Calculated properties

Compound  Case  Theory  Remark  Hafnium 4f7/2 core-electron binding energy shift (ΔCEBE) from the same level in the substrate [eV]
amorphous HfO₂ surface at a coverage of 6.7 F atoms per nm²  Hf atom (bonded to 4 N, and to F of the surface) of intact adsorbed Hf(NMe2)4, coverage 0.84 per nm²  PBEsol ΔSCF on r²SCAN+rVV10 geometries  its lab check passed, but had no case like this; one small patch, and a learned potential made the glass; the surface is metastable, as it has a lower form; less sure for a transition metal in a compound  -0.24